DFT results

At the rVV10 level, RuSi (Pnma, No. 62) shows a mean density of states in a window of roughly ±0.2 eV centred on EF of 0.691 states/eV per atom.